Calculated properties

rev-vdW-DF2 gives a 4-atom Cu cluster on bare GaAs(110) (lowest form found, unreacted with the surface) (remark: the same calculation in r2SCAN+rVV10 missed its lab check; an atom lies within the surface; includes a change of depth between the clusters; rests on an intact structure that is metastable against reacting with the surface) an energy to split into adsorbed clusters of 2 and 2 atoms of 0.43 eV.